Calculated properties

| compound | symmetry | functional | result |
|---|---|---|---|
| tetragonal Sm2LuAu3Sb4 (samarium lutetium gold antimonide) | I-42d | r²SCAN | compression modulus 86 GPa |
| monoclinic CdH2O4Sn | C2/m | r²SCAN+rVV10 | net magnetic moment μ 0.00 Bohr magnetons per atom |
| monoclinic intermetallic TaNbPt4 (11-2) surface | C2/m | RPBE | RPBE ΔE_ads(*H) -0.33 eV |
| orthorhombic intermetallic Ca3Ag3Zn8 | Immm | r²SCAN | ΔE_f -0.26 eV per atom |